{"compound": "O interstitial in amorphous InGaZnO4 (cooling rate 270 K/ps)", "system": "at a site where it rests at charge 0 as a peroxide ion, with O bonded to Ga at 2.05 Å, and O bonded to Zn at 1.98 Å, In at 2.28 Å, In at 2.29 Å", "method": "r2SCAN meta-GGA", "remark": "a learned potential made the glass; not checked against measurements, and a related check on crystals missed; a single hole may be bound too weakly; one site in one model; includes a lasting rearrangement of the glass; a lower form of another sort isn't counted", "(1-/0) defect level below the bottom of the conduction band [eV]": 0.85, "(2-/1-) defect level below the bottom of the conduction band [eV]": 1.10, "(1-/0) defect level above the top of the valence band [eV]": 0.56, "(2-/1-) defect level above the top of the valence band [eV]": 0.31}